Task: estimate the PBEsol result for ordered MnRu2Si0.5Ge0.5 in P4/mmm.
Answer: energy of formation -0.36 eV/atom

Task: estimate the PBEsol result for Zn5Be2S7 in R3m.
Answer: energy of formation -0.87 eV/atom

Task: estimate the PBEsol result for ReMoPBi3 in Cm.
Answer: energy of formation 0.31 eV/atom

Q: What does r2SCAN give for infinite-layer CuSrO2 in P4/mmm?
A: The energy of formation is -1.96 eV/atom.

Task: estimate the LDA result for AlMgBr6 in Fm-3m.
Answer: energy of formation -1.16 eV/atom

Q: What does LDA give for SrB6 in Pm-3m?
A: The energy of formation is -0.46 eV/atom.
In experiments on SrB6 (Pm-3m), the formation enthalpy is -50.4 kcal/mol (298 K).

Task: estimate the SevenNet-0 (machine-learned potential) result for AgTa3 in Pm-3n.
Answer: energy of formation 0.24 eV/atom

Task: estimate the PET-OMat-S (machine-learned potential) result for CuCo3Zr8 in C222.
Answer: energy of formation -0.22 eV/atom